DFT results

* θ-Al2O3, F–F complex (F_O–F_O), charge +1, spin 1/2, on the O site with 3 Al at a mean 1.83 Å and the O site with 3 Al at a mean 1.79 Å, about C1 symmetry, nucleus: O with 3 Al at 1.76 to 1.88 Å, 3.07 Å from the atom with the most spin: r2SCAN on HSE06 geometries (remark: this charge is never the stable one) ¹⁷O CQ 2.96 MHz, atomic spin population (Voronoi partitioning) 0.047 electrons
* HfO2 [No. 29], C–Si complex (C_O–Si_Hf), charge -1, spin 1/2, on the O site with 4 Hf at a mean 2.18 Å, about C1 symmetry, nucleus: O with 3 Hf at 2.03 to 2.10 Å, 2.48 Å from the atom with the most spin: r2SCAN on HSE06 geometries (remark: this charge is never the stable one; the electron may be partly the host's own) ¹⁷O CQ -0.86 MHz, atomic spin population (Voronoi partitioning) 0.068 electrons